DFT results

With rev-vdW-DF2, we obtain for NH$_{2}$NH adsorbed on Ru(10-15) precovered with p-cymene at 0.6 molecules per nm² (1.69 nm² cell, cymene: p-cymene) (remark: the search may have missed a lower arrangement of the layer) a Bader net charge Q$_{ads}$ of -0.32 e, a work function change upon adsorption, ΔΦ of -0.27 eV and a highest harmonic vibrational frequency of the adsorbate of 3311 cm-1.
With r²SCAN+rVV10, we obtain for Ru(EtCp)2 adsorbed on bare GaN(10-10) (coverage 0.55 per nm², intact) (remark: partly dissociated, with a bond stretched by over 18%) a sum of the net atomic Bader charges over the adsorbate of 0.24 e and a vacuum-level change caused by the adsorbate of -0.77 eV.
Calculations on Pt(MeCp)Me3 adsorbed on bare W (110) (undissociated, 0.88 molecules/nm²) with r²SCAN+rVV10 (remark: partly dissociated, with a bond stretched by over 18%; at best metastable, as a reacted form is lower in r2SCAN+rVV10) yield a sum of the net atomic Bader charges over the adsorbate of -1.88 e and an adsorption-induced work function change of -0.96 eV.
Calculations on SiH$_{3}$Cl on Co/Si-terminated CoSi(100) with preadsorbed acac (2.6 nm⁻²) (1.56 nm² cell, acac: acetylacetonate) with rev-vdW-DF2 yield a Bader net charge Q$_{ads}$ of -0.22 e, a work function change upon adsorption, ΔΦ of 0.04 eV and a highest harmonic vibrational frequency of the adsorbate of 2227 cm-1.
Calculations on O$_{2}$ on fluorinated MgO(111) (13.1 bridging F/nm²) (undissociated, 1.09 molecules/nm²) with r²SCAN+rVV10 yield a sum of the net atomic Bader charges over the adsorbate of 0.00 e, a vacuum-level change caused by the adsorbate of -0.01 eV and a size of the Hirshfeld-partitioned spin moment on the adsorbed species of 1.99 Bohr magnetons.
Calculations on OOH on MeCp-covered Ir(111) (MeCp coverage 1.9 nm⁻²) (A = 1.61 nm²) with rev-vdW-DF2 (remark: an adsorbed state may be short-lived) yield a Bader net charge Q$_{ads}$ of -0.51 e, a work function change upon adsorption, ΔΦ of 0.23 eV and a highest harmonic vibrational frequency of the adsorbate of 3158 cm-1.
With rev-vdW-DF2, we obtain for HCO adsorbed on Rh(211) with an Cl precoverage of 5.6 nm⁻² (A = 1.07 nm²) a Bader net charge Q$_{ads}$ of -0.31 e, a work function change upon adsorption, ΔΦ of 0.03 eV and a highest harmonic vibrational frequency of the adsorbate of 2912 cm-1.
With rev-vdW-DF2, we obtain for a CH$_{3}$ adsorbate on Si-terminated NbSi$_{2}$(10-12) bearing 16.3 F atoms nm⁻² (A = 1.53 nm²) (remark: the surface itself rearranges; the layer rearranges into a higher form than its reference, and a lower one may exist; the layer has a lower arrangement that the search missed; may include a further rebuilding of the surface) a Bader net charge Q$_{ads}$ of -0.51 e, a work function change upon adsorption, ΔΦ of 0.02 eV and a highest harmonic vibrational frequency of the adsorbate of 3062 cm-1.
With rev-vdW-DF2, we obtain for atomic F adsorbed on Si-terminated Mo3Si(110) precovered with 14.8 Si per nm² (1.35 nm² cell) (remark: the surface itself rearranges; the layer rearranges into a higher form than its reference, and a lower one may exist; an adsorbed state may be short-lived; the layer has a lower arrangement that the search missed) a Bader net charge Q$_{ads}$ of -0.87 e, a work function change upon adsorption, ΔΦ of 0.18 eV and a highest harmonic vibrational frequency of the adsorbate of 622 cm-1.
With rev-vdW-DF2, we obtain for an adsorbed Ni atom on the Si-terminated NiSi$_{2}$(111) surface precovered with 5.2 CH$_{3}$/nm² (A = 1.15 nm²) a Bader net charge Q$_{ads}$ of -0.31 e, a work function change upon adsorption, ΔΦ of -0.04 eV and a highest harmonic vibrational frequency of the adsorbate of 216 cm-1.
With rev-vdW-DF2, we obtain for atomic Cl adsorbed on Si-terminated PtSi(011) (axes b < a < c) precovered with 3.8 CH2CHCH2 per nm² (1.58 nm² cell) a Bader net charge Q$_{ads}$ of -0.73 e, a work function change upon adsorption, ΔΦ of 0.26 eV and a highest harmonic vibrational frequency of the adsorbate of 299 cm-1.
With r²SCAN+rVV10, we obtain for Hf(NEtMe)4 adsorbed on bare Al(111) (undissociated, 0.69 molecules/nm²) (remark: some Bader basins are ill defined) a sum of the net atomic Bader charges over the adsorbate of -0.59 e.